Computed values

crystal  symmetry  case  functional  remark  highest zone-center phonon frequency [cm⁻¹]
In7AlN4P4  P3m1  -  PBEsol  without LO-TO splitting  538
rhombohedral GeSi₇C₂  R3m  2 GPa  r²SCAN  without LO-TO splitting  761
rhombohedral MgGa₂HfO₆  R3  -  r²SCAN  without LO-TO splitting  691
ScHfZnGa  P4mm  -  PBEsol  without LO-TO splitting  228
GaAl2B2Sb5  R3m  -1.5% uniaxial strain along [0001]  vdW-DF2  without LO-TO splitting  529
monoclinic SnSi₃  Cm  +1.5% biaxial strain parallel to (001)  PBEsol  without LO-TO splitting  470
orthorhombic Hf₂ZrVN₄  Pmmm  -  MACE-MPA-0 (machine-learned potential)  without LO-TO splitting  504
orthorhombic CdHg₃STe₃  Amm2  +0.8% biaxial strain parallel to (001)  PBEsol  without LO-TO splitting  219
Pt3Se2  R32  -  MACE-MPA-0 (machine-learned potential)  without LO-TO splitting  155
cubic Ti₃GaB  Pm3̄m  -  optB88-vdW  without LO-TO splitting  708
trigonal Sn₇Ge₃PbSi  P3m1  -  r²SCAN  without LO-TO splitting  306
SnGe3Si8  P3m1  -  r²SCAN  without LO-TO splitting  485
KSnH  P21/m  -  PBEsol  without LO-TO splitting  1464
hexagonal V₃N  P6₃22  fixed Fe₃N cell  PBEsol  without LO-TO splitting  846
alpha-ThSi2-type lanthanum disilicide  I4₁/amd  -  MACE-MPA-0 (machine-learned potential)  without LO-TO splitting  354
Ba4AsSe2I  P2/m  -  PET-MAD-S 1.6+D3(BJ) (machine-learned potential)  without LO-TO splitting  143
Rb2SnH6  P-3m1  on the lattice of K2SnH6  MACE-MPA-0 (machine-learned potential)  without LO-TO splitting  1521
CoB  Pnma  +0.8% biaxial strain in the (001) plane  HSE06  without LO-TO splitting  711
trigonal FrLi₃S₂  P3̄m1  -  r²SCAN  without LO-TO splitting  667
monoclinic Cs₂Al₂P₂S  C2/m  -2% biaxial strain parallel to (001)  PBEsol  without LO-TO splitting  458
ZrSnO4  Cmmm  at 8 GPa  PET-OMAD-S (machine-learned potential)  without LO-TO splitting  783
MnAu5  Cmmm  -  PET-OMat-S (machine-learned potential)  without LO-TO splitting  158
CsBaSb  P4/nmm  -  PET-OMat-S+D3(BJ) (machine-learned potential)  without LO-TO splitting  101
Ti6InBi  Pm-3  -  N12  without LO-TO splitting  279
NiSn2  I4/mcm  -  PBEsol  without LO-TO splitting  186
Hf2N2Se  P63/mmc  -0.75% biaxial strain in the (0001) plane  r²SCAN  without LO-TO splitting  639
WHfSi2  Imm2  -  PBEsol  without LO-TO splitting  413
rhombohedral BaMgAg₂  R3̄m  -  PBEsol  without LO-TO splitting  242
tetragonal La₃Zn₂Ge  P4/mmm  -  SevenNet-l3i5 (machine-learned potential)  without LO-TO splitting  132
trigonal BaTiP₂S₈  P3̄  +1.5% biaxial strain parallel to (0001)  PBEsol  without LO-TO splitting  596
monoclinic WAlO₄  P2₁/c  -  PBEsol  without LO-TO splitting  780
tetragonal Sc₃ZrCu₂  P4/mmm  -  PET-OMat-S (machine-learned potential)  without LO-TO splitting  211